At the WC level, cubic ordered K0.25Li0.75 (space group #225) (remark: doubtful: it includes the strain energy of another functional's geometry) shows an alloy formation energy referenced to the Im-3m phases of potassium and lithium of 163.7 meV per atom.